Calculated properties

crystal & symmetry & case & functional & remark & result \\
\hline
quartz (silicon(IV) oxide) & P3221, #154 & interstitial B, charge -1, C1 symmetry, local vibrational mode: the highest of 2, mainly a stretch of O-B & PBEsol at r2SCAN's lattice & its lab check passed, but had no case like this & harmonic vibrational wavenumber 1458 1/cm \\
hydrogen-terminated silicon (100)-(2×1) with one hydrogen atom at each end of every dimer & - & band of the antisymmetric C-H stretch of CH3 bonded to C (6 modes per cell) at the reacting site after the step Si-H* + Hf(NEtMe)4 → Si-Hf(NEtMe)3* + HNEtMe, computational cell 1.2 nm² in area & rev-vdW-DF2 & the product may have lower forms & intensity-weighted average harmonic wavenumber 3006 1/cm \\